Simulation summary

According to r2SCAN on r2SCAN+rVV10 geometries, an O atom (bonded to C and Hf, and to Si of the surface; O-C 1.43 Å, O-Hf 2.09 Å, O-surface Si 1.85 Å) of intact adsorbed Hf(OMe)4 on dried amorphous SiO2, with strained, exposed Si and 1.4 free OH per nm² (coverage 0.69 per nm²) (remark: one small patch, and a learned potential made the glass; the surface is metastable, as it has a lower form; at best metastable, as a reacted form is lower) has a ground-state Bader charge of O of -1.33 e, a QTAIM charge of O in the presence of the core hole, including the hole's charge of -0.78 e and an adsorbate Bader electron gain in the core-hole state (overstates charge transfer) of 0.14. At the r2SCAN level, an aluminum–hydrogen defect pair (Al_Zr–H_i) in ordered Hf0.5Zr0.5O2 in Pc, no. 7 (polar orthorhombic phase, Hf and Zr in alternate (001) planes, charge 0, atom: O with 2 Hf at 2.04 to 2.15 Å and 1 Zr at 2.05 Å, 1.8 Å from the defect) shows a ground-state Bader charge of O of -1.29 e and an O Bader charge variation ΔQ with respect to the perfect lattice of 0.05 e. According to r2SCAN on r2SCAN+rVV10 geometries, a surface O atom (bonded to 3 Hf, and to Hf of the adsorbate; 1.3 Å below the adsorbate-free surface's top heavy atom) beside the adsorbed product of the step O-Hf(NEtMe)3* → O-Hf(NEtMe)(NMeCHMe)* + HNEtMe (earlier: Hf(NEtMe)4 binds at O-H and loses NEtMe as HNEtMe) on hydroxylated m-HfO2(-111) with terminal and bridging OH coverages of 2.3 and 2.3 nm⁻² (surface concentration Γ = 0.76 nm⁻²) (remark: the product may have lower forms) has a ground-state Bader charge of O of -1.34 e and a QTAIM charge of O in the presence of the core hole, including the hole's charge of -0.82 e. At the r2SCAN on r2SCAN+rVV10 geometries level, a surface O atom (bonded to H and 2 Al; donating an H bond to O; 2.5 Å below the adsorbate-free surface's top heavy atom) beside intact adsorbed TiF4 on amorphous Al2O3 with 7.2 OH per nm² (coverage 0.90 per nm²) (remark: one small patch, and a learned potential made the glass; the surface is metastable, as it has a lower form; partly dissociated, with a bond stretched by over 18%; a bond of the surface opens) shows a ground-state Bader charge of O of -1.56 e and a QTAIM charge of O in the presence of the core hole, including the hole's charge of -0.91 e. At the r2SCAN on r2SCAN+rVV10 geometries level, a surface O atom (bonded to H and 2 Ir; donating an H bond to F; 0.4 Å above the adsorbate-free surface's top heavy atom) beside reacted HF (split into F (on Ir) and H (on O)) on Ir(111), with a quarter layer of O in fcc hollows (2×2) (coverage 0.98 per nm²) (remark: other products may be lower) shows a ground-state Bader charge of O of -1.02 e and a QTAIM charge of O in the presence of the core hole, including the hole's charge of -0.75 e. According to r2SCAN on r2SCAN+rVV10 geometries, a surface O atom (bonded to 3 Mo, and to Si of the adsorbate; 0.3 Å above the adsorbate-free surface's top heavy atom) beside reacted SiH2Cl2 (split into ClH2Si (on O) and Cl (on Mo)) on half-monolayer (2×1) phase of O in triply coordinated sites on Mo(110) (surface concentration Γ = 0.89 nm⁻²) (remark: other products may be lower) has a ground-state Bader charge of O of -1.45 e and a QTAIM charge of O in the presence of the core hole, including the hole's charge of -0.92 e. At the r2SCAN level, an oxygen–oxygen defect pair (O_i–O_i) in β-gallium oxide in C2/m, no. 12 (charge 0, on the O site with 3 Ga at 1.84 to 1.94 Å, atom: O with 1 O at 1.47 Å and 1 Ga at 1.89 Å, part of the defect) shows a ground-state Bader charge of O of -0.66 e. At the r2SCAN level, a hafnium–magnesium defect pair (Hf_In–Mg_Zn) in IGZO (InGaZnO4) in P2/m, no. 10 (ordered Ga/Zn rows, defect charge +1, site: In, nearest neighbors: 6 × O at 2.17–2.23 Å) shows an atoms-in-molecules (AIM) charge of one oxygen atom 1.2 Å from the defect's center of -1.36 e, an atoms-in-molecules (AIM) charge of one oxygen atom 1.4 Å from the defect's center of -1.38 e, an average Bader charge of 2 O atoms 2.7 Å from the defect center of -1.31 e, an atoms-in-molecules (AIM) charge of one zinc atom 2.9 Å from the defect's center of 1.34 e, an atoms-in-molecules (AIM) charge of one gallium atom 2.9 Å from the defect's center of 1.93 e and an average Bader charge of 2 O atoms 3.0 Å from the defect center (lower-valued of 2 types at that distance) of -1.37 e. At the r2SCAN level, an oxygen vacancy (V_O) in hexagonal germanium dioxide (in the q = +2 charge state) shows an atoms-in-molecules (AIM) charge of one oxygen atom 2.2 Å from the defect's center of -1.18 e, an atoms-in-molecules (AIM) charge of one oxygen atom 2.6 Å from the defect's center of -1.23 e, an atoms-in-molecules (AIM) charge of one germanium atom 2.7 Å from the defect's center of 2.46 e, an atoms-in-molecules (AIM) charge of one oxygen atom 2.8 Å from the defect's center of -1.23 e, an atoms-in-molecules (AIM) charge of one germanium atom 2.8 Å from the defect's center of 2.48 e and a net Bader charge of one oxygen atom located 3.1 Å from the center of the defect, for the lower-valued of 2 kinds of site there of -1.27 e. According to r2SCAN on r2SCAN+rVV10 geometries, a surface O atom (bonded to N of the adsorbate; 2.7 Å above the adsorbate-free surface's top heavy atom) beside reacted NF3 (split into NO (with O from the slab, with no bond to the surface) and 3 × F (on Zr)) on bare m-ZrO2(-111) surface (surface concentration Γ = 0.75 nm⁻²) (remark: other products may be lower; less sure, as electrons probably drifted into a level that the hole pulls down) has a QTAIM charge of O in the presence of the core hole, including the hole's charge of -0.40 e.